1. vacuum-separated HfO2 (100) slab containing 7 cation planes and constructed from the tetragonal structure (space group P42/nmc), Miller indices referred to a 3.6 × 3.6 × 5.2 Å cell, clean surface: LDA on r²SCAN+rVV10 geometries (remark: not checked against measurements) surface formation energy (mean of both faces) 1.70 J m-2, ΔE vs. bulk monoclinic (P21/c) 673.0 meV per cation, parent-crystal ΔE vs. bulk monoclinic (P21/c) 114.6 meV per cation, magnitude of the vacuum-level step across the film 0.00 eV